DFT results

With HSE12s, we obtain for a (001)-oriented film of Cr2TeO6 (around 9 angstroms thick, outermost oxygen swapped out for sulfur) (remark: doubtful) a work function of 6.4 eV.
With r2SCAN meta-GGA, we obtain for SrY4Rh5 in P4/mmm a lattice constant a of 3.446 Å, a lattice constant c of 17.32 Å, a density of 7.729 g/cm³, a mean distance to the nearest neighbour of 2.937 Å and a shortest distance between two atoms of 2.860 Å.
With DFT-LDA, we obtain for Cd substituting for Mg (site 4 of 7) in Mg14YSn in Amm2 (1 in 42) (remark: doubtful: it includes the strain energy of another functional's geometry) a substitution energy of -0.4 eV.
With r2SCAN meta-GGA, we obtain for Ta2AlC MAX phase in P63/mmc a volume of 14 Å³/atom.
Calculations on a neutral W vacancy (next to 3 Ti and 11 W) in TiW6 in R-3m (in the titanium-rich limit, using a cell of 28 atoms) with HSE06 hybrid DFT (remark: doubtful: it includes the strain energy of another functional's geometry) yield a formation energy of 5.5 eV.
Calculations on WHg2TlF6 in Immm with OFR2 yield a density of states within about 0.2 eV of the Fermi level of 1.554 states/eV per atom.
Calculations on Bi4Sb2Se3Te6 in P3m1 with r2SCAN+D3(BJ) yield a lattice constant a of 4.268 Å and a lattice constant c of 30.66 Å.
With HSE06 hybrid DFT, we obtain for Sr-site La in SrMgAuAg in R3m (substitution level 1/13) a density of states within about 0.4 eV of the Fermi level of 0.399 states/eV per atom.